DFT results

MACE-MPA-0 (machine-learned potential) gives Au₃Ti₄ (space group I4/mmm) a C44 of 96.70 GPa, a Voigt-Reuss-Hill Poisson ratio ν_VRH of 0.323, a longitudinal sound speed in the polycrystalline material of 4.521 km s⁻¹, a shear sound speed (polycrystalline) of 2.313 km s⁻¹ and an elastic Debye temperature θ_D of 300.3 K.

PET-OMat-S (machine-learned potential) gives W2MoSi2 (space group P4/mbm) a C44 of 138.3 GPa, a Voigt-Reuss-Hill Poisson ratio ν_VRH of 0.342, a longitudinal sound speed in the polycrystalline material of 5.286 km s⁻¹, a shear sound speed (polycrystalline) of 2.589 km s⁻¹ and an elastic Debye temperature θ_D of 354.5 K.

GGA-PBEsol predicts that Zn4MnSe4Te (space group I-4) (on the lattice of Cd4MnSe4Te) has a C44 of 24.96 GPa, a largest atomic spin magnetic moment of 4.434 μ_B, a Voigt-Reuss-Hill Poisson ratio ν_VRH of 0.165, a longitudinal sound speed in the polycrystalline material of 3.422 km s⁻¹, a shear sound speed (polycrystalline) of 2.168 km s⁻¹ and an elastic Debye temperature θ_D of 233.1 K.

MACE-MPA-0 (machine-learned potential) predicts that Al₂Cu₃PdZr₂ (space group P3m1) has a C44 of 57.42 GPa, a Voigt-Reuss-Hill Poisson ratio ν_VRH of 0.305, a longitudinal sound speed in the polycrystalline material of 5.499 km s⁻¹, a shear sound speed (polycrystalline) of 2.910 km s⁻¹ and an elastic Debye temperature θ_D of 383.5 K.

MACE-MPA-0 (machine-learned potential) predicts that SnPbMgSe₃ (space group P3m1) has a C44 of 32.91 GPa, a Voigt-Reuss-Hill Poisson ratio ν_VRH of 0.306, a longitudinal sound speed in the polycrystalline material of 3.588 km s⁻¹, a shear sound speed (polycrystalline) of 1.897 km s⁻¹ and an elastic Debye temperature θ_D of 212.2 K.

r²SCAN predicts that UTlF₆ (space group R3̄) (remark: doubtful) has a C44 of 4.60 GPa, a Voigt-Reuss-Hill Poisson ratio ν_VRH of 0.301, a longitudinal sound speed in the polycrystalline material of 2.219 km s⁻¹, a shear sound speed (polycrystalline) of 1.185 km s⁻¹ and an elastic Debye temperature θ_D of 153.5 K.

GGA-PBEsol gives Ru₂MoNb₃ (space group P4/mmm) a C44 of 79.05 GPa, a Voigt-Reuss-Hill Poisson ratio ν_VRH of 0.357, a longitudinal sound speed in the polycrystalline material of 5.892 km s⁻¹, a shear sound speed (polycrystalline) of 2.775 km s⁻¹ and an elastic Debye temperature θ_D of 371.0 K.

MACE-MPA-0 (machine-learned potential) predicts that GaNaGeSe₄ (space group I4̄) (with the lattice vectors of AgGaGeSe₄) has a C44 of 18.64 GPa, a Voigt-Reuss-Hill Poisson ratio ν_VRH of 0.355, a longitudinal sound speed in the polycrystalline material of 3.338 km s⁻¹, a shear sound speed (polycrystalline) of 1.581 km s⁻¹ and an elastic Debye temperature θ_D of 178.2 K.

PET-OMAD-S (machine-learned potential) predicts that Ag₄SeO₅ (space group I4/m) has a C44 of 65.00 GPa, a Voigt-Reuss-Hill Poisson ratio ν_VRH of 0.337, a longitudinal sound speed in the polycrystalline material of 4.852 km s⁻¹, a shear sound speed (polycrystalline) of 2.406 km s⁻¹ and an elastic Debye temperature θ_D of 347.0 K.

optB88-vdW predicts that TlRhNbLi (space group F4̄3m) has a C44 of 68.71 GPa, a Voigt-Reuss-Hill Poisson ratio ν_VRH of 0.339, a longitudinal sound speed in the polycrystalline material of 4.424 km s⁻¹, a shear sound speed (polycrystalline) of 2.185 km s⁻¹ and an elastic Debye temperature θ_D of 287.5 K.

SevenNet-l3i5 (machine-learned potential) gives MgLa2HfO6 (space group R3) a C44 of 67.20 GPa, a Voigt-Reuss-Hill Poisson ratio ν_VRH of 0.252, a longitudinal sound speed in the polycrystalline material of 5.215 km s⁻¹, a shear sound speed (polycrystalline) of 3.002 km s⁻¹ and an elastic Debye temperature θ_D of 417.9 K.

PET-OMat-S (machine-learned potential) predicts that LuSc3Ru6Ni2 (space group R3m) has a C44 of 60.15 GPa, a Voigt-Reuss-Hill Poisson ratio ν_VRH of 0.361, a longitudinal sound speed in the polycrystalline material of 5.228 km s⁻¹, a shear sound speed (polycrystalline) of 2.436 km s⁻¹ and an elastic Debye temperature θ_D of 324.6 K.

PET-OMAD-S (machine-learned potential) predicts that Pd₂ZrZn (space group P6₃/mmc) (with the lattice vectors of MgZrPd₂) has a C44 of 22.57 GPa, a Voigt-Reuss-Hill Poisson ratio ν_VRH of 0.364, a longitudinal sound speed in the polycrystalline material of 4.287 km s⁻¹, a shear sound speed (polycrystalline) of 1.980 km s⁻¹ and an elastic Debye temperature θ_D of 255.6 K.

Stillinger-Weber (force field) gives Zn₆CdS₇ (space group R3m) a C44 of 23.67 GPa, a Voigt-Reuss-Hill Poisson ratio ν_VRH of 0.346, a longitudinal sound speed in the polycrystalline material of 5.154 km s⁻¹, a shear sound speed (polycrystalline) of 2.498 km s⁻¹ and an elastic Debye temperature θ_D of 305.7 K.

SevenNet-l3i5 (machine-learned potential) gives BiCuRb₅P (space group R3m) a C44 of 2.25 GPa, a Voigt-Reuss-Hill Poisson ratio ν_VRH of 0.360, a longitudinal sound speed in the polycrystalline material of 2.274 km s⁻¹, a shear sound speed (polycrystalline) of 1.065 km s⁻¹ and an elastic Debye temperature θ_D of 104.6 K.

vdW-DF2 predicts that InTi₂Ge (space group P4/mmm) has a C44 of 36.04 GPa.

SevenNet-0 (machine-learned potential) gives NiPt₉Ta₂ (space group P4/mmm) a C44 of 63.57 GPa, a Voigt-Reuss-Hill Poisson ratio ν_VRH of 0.401, a longitudinal sound speed in the polycrystalline material of 3.957 km s⁻¹, a shear sound speed (polycrystalline) of 1.609 km s⁻¹ and an elastic Debye temperature θ_D of 217.6 K.

PET-OMat-S (machine-learned potential) gives In₃Hg₂Li₃Se₈ (space group P4̄) a C44 of 20.35 GPa, a Voigt-Reuss-Hill Poisson ratio ν_VRH of 0.312, a longitudinal sound speed in the polycrystalline material of 3.141 km s⁻¹, a shear sound speed (polycrystalline) of 1.643 km s⁻¹ and an elastic Debye temperature θ_D of 180.2 K.

SevenNet-0 (machine-learned potential) gives Be₃Mg₄S₆Se (space group R3m) a C44 of 17.49 GPa, a Voigt-Reuss-Hill Poisson ratio ν_VRH of 0.339, a longitudinal sound speed in the polycrystalline material of 6.201 km s⁻¹, a shear sound speed (polycrystalline) of 3.063 km s⁻¹ and an elastic Debye temperature θ_D of 379.5 K.

MACE-MPA-0 (machine-learned potential) gives Zr₂SnSrO₆ (space group R3) a C44 of 28.32 GPa, a Voigt-Reuss-Hill Poisson ratio ν_VRH of 0.323, a longitudinal sound speed in the polycrystalline material of 4.422 km s⁻¹, a shear sound speed (polycrystalline) of 2.261 km s⁻¹ and an elastic Debye temperature θ_D of 298.1 K.

PET-OMAD-S (machine-learned potential) gives Pb₃Ga₃Au₄ (space group P3m1) a C44 of 13.81 GPa, a Voigt-Reuss-Hill Poisson ratio ν_VRH of 0.415, a longitudinal sound speed in the polycrystalline material of 2.714 km s⁻¹, a shear sound speed (polycrystalline) of 1.036 km s⁻¹ and an elastic Debye temperature θ_D of 123.9 K.

GGA-PBEsol gives In₂ZnGeAs₄ (space group I4̄2m) (with the lattice vectors of ZnIn₂SnAs₄) a C44 of 38.59 GPa, a Voigt-Reuss-Hill Poisson ratio ν_VRH of 0.239, a longitudinal sound speed in the polycrystalline material of 4.086 km s⁻¹, a shear sound speed (polycrystalline) of 2.393 km s⁻¹ and an elastic Debye temperature θ_D of 264.4 K.

MACE-MPA-0 (machine-learned potential) gives Ni2S3 (space group R-3) a C44 of 25.59 GPa, a Voigt-Reuss-Hill Poisson ratio ν_VRH of 0.327, a longitudinal sound speed in the polycrystalline material of 5.254 km s⁻¹, a shear sound speed (polycrystalline) of 2.665 km s⁻¹ and an elastic Debye temperature θ_D of 355.8 K.

SevenNet-l3i5 (machine-learned potential) predicts that ZrV3 (space group P4/nmm) has a C44 of 24.50 GPa, a Voigt-Reuss-Hill Poisson ratio ν_VRH of 0.415, a longitudinal sound speed in the polycrystalline material of 5.245 km s⁻¹, a shear sound speed (polycrystalline) of 2.001 km s⁻¹ and an elastic Debye temperature θ_D of 269.6 K.

MACE-MPA-0 (machine-learned potential) gives Yb₄P₂O (space group I4/mmm) a C44 of 36.25 GPa, a Voigt-Reuss-Hill Poisson ratio ν_VRH of 0.252, a longitudinal sound speed in the polycrystalline material of 4.188 km s⁻¹, a shear sound speed (polycrystalline) of 2.412 km s⁻¹ and an elastic Debye temperature θ_D of 288.9 K.

PET-MAD-S 1.6 (machine-learned potential) predicts that SnCd₂S₃ (space group P3̄m1) has a C44 of 32.05 GPa, a Voigt-Reuss-Hill Poisson ratio ν_VRH of 0.310, a longitudinal sound speed in the polycrystalline material of 4.398 km s⁻¹, a shear sound speed (polycrystalline) of 2.309 km s⁻¹ and an elastic Debye temperature θ_D of 276.1 K.

EAM (force field) predicts that Ni₃Mo (space group R3̄m) (with the lattice vectors of MoPd₃) has a C44 of 13.47 GPa, a Voigt-Reuss-Hill Poisson ratio ν_VRH of 0.385, a longitudinal sound speed in the polycrystalline material of 3.623 km s⁻¹, a shear sound speed (polycrystalline) of 1.567 km s⁻¹ and an elastic Debye temperature θ_D of 211.7 K.

PET-MAD-S 1.6 (machine-learned potential) gives GaAl₄N₅ (space group I4̄) a C44 of 185.2 GPa, a Voigt-Reuss-Hill Poisson ratio ν_VRH of 0.231, an empirical-model Hv of 19.26 GPa, a longitudinal sound speed in the polycrystalline material of 9.701 km s⁻¹, a shear sound speed (polycrystalline) of 5.741 km s⁻¹ and an elastic Debye temperature θ_D of 861.1 K.

AM05 predicts that half-Heusler PbPtZr has a C44 of 57.95 GPa, a Voigt-Reuss-Hill Poisson ratio ν_VRH of 0.315, a longitudinal sound speed in the polycrystalline material of 4.064 km s⁻¹, a shear sound speed (polycrystalline) of 2.113 km s⁻¹ and an elastic Debye temperature θ_D of 250.5 K.

PET-MAD-S 1.6 (machine-learned potential) gives Cd7S6Te (space group R-3m) a C44 of 33.13 GPa, a Voigt-Reuss-Hill Poisson ratio ν_VRH of 0.319, a longitudinal sound speed in the polycrystalline material of 4.352 km s⁻¹, a shear sound speed (polycrystalline) of 2.244 km s⁻¹ and an elastic Debye temperature θ_D of 270.3 K.

SevenNet-l3i5 (machine-learned potential) gives CoGeO₃ (space group R32) a C44 of 57.21 GPa, a Voigt-Reuss-Hill Poisson ratio ν_VRH of 0.355, a longitudinal sound speed in the polycrystalline material of 6.713 km s⁻¹, a shear sound speed (polycrystalline) of 3.179 km s⁻¹ and an elastic Debye temperature θ_D of 492.5 K.

PET-OMat-S (machine-learned potential) predicts that Al₂Cr₃ZrC₂ (space group P3m1) has a C44 of 115.1 GPa, a Voigt-Reuss-Hill Poisson ratio ν_VRH of 0.213, a longitudinal sound speed in the polycrystalline material of 7.028 km s⁻¹, a shear sound speed (polycrystalline) of 4.246 km s⁻¹ and an elastic Debye temperature θ_D of 600.2 K.